Calculated properties

* ZrGeTe4 (space group Cmc21): r2SCAN+rVV10 electron mass (along a) 0.33 m_e, electron mass (along c) 0.43 m_e, electron mass (along b) 0.50 m_e
* RbLi6NpO6 (space group R-3m): r2SCAN electron mass (in the ab plane) 20 m_e, electron mass (along c) 33 m_e
* C5H5AgClN3O3 (space group P21212): r2SCAN+rVV10 electron mass (along a) 2.0 m_e, electron mass (along c) 25 m_e
* ordered Ba0.5Sr0.5CdOS (space group P3m1): r2SCAN electron mass (in the ab plane) 0.24 m_e, electron mass (along c) 0.40 m_e
* Rb3AgBe2F8 (space group P-3m1): r2SCAN electron mass (in the ab plane) 0.72 m_e, electron mass (along c) 0.84 m_e
* C10H10CdCl2N2 (space group P21/c): r2SCAN+rVV10 electron mass (along a) 2.6 m_e, electron mass (along b) 5.4 m_e, electron mass (normal to the ab plane) 40 m_e
* BaAcO2Br (space group I4mm): r2SCAN+rVV10 electron mass (in the ab plane) 0.36 m_e, electron mass (along c) 1.4 m_e
* NaSrBeF5 (space group C2/c): r2SCAN electron mass (at 5° from the normal to the ab plane) 0.55 m_e, electron mass (at 5° from a) 0.58 m_e, electron mass (along b) 0.62 m_e
* Na2LiTlCl4 (space group Cmcm): r2SCAN+rVV10 electron mass (along a) 0.54 m_e, electron mass (along c) 2.1 m_e, electron mass (along b) 9.3 m_e
* C12H8CuIN2 (space group P-1): r2SCAN+rVV10 electron mass (at 2° from b) 1.4 m_e, electron mass (at 19° from c) 6.3 m_e, electron mass (at 17° from the normal to the bc plane) 11 m_e
* AgHgBr2Cl (space group P21/m): r2SCAN+rVV10 electron mass (at 12° from the normal to the bc plane) 0.24 m_e, electron mass (along b) 0.34 m_e, electron mass (at 12° from c) 0.53 m_e
* Sr2YCu3O6 (space group P4/mmm): r2SCAN electron mass (in the ab plane) 0.68 m_e, electron mass (along c) 13 m_e
* Rb2TaCl4F2 (space group C2/m): r2SCAN+rVV10 electron mass (along b) 7.7 m_e, electron mass (along a) 10 m_e
* K4Sr2TiP4 (space group Cc): r2SCAN+rVV10 electron mass (normal to the ab plane) 2.7 m_e, electron mass (along b) 10 m_e, electron mass (along a) 11 m_e
* CuInHfTe2Se (space group Cmcm): r2SCAN+rVV10 electron mass (along a) 0.13 m_e, electron mass (along c) 0.47 m_e, electron mass (along b) 0.88 m_e
* CuV3(PO4)6 (space group R3): r2SCAN electron mass (along c) 43 m_e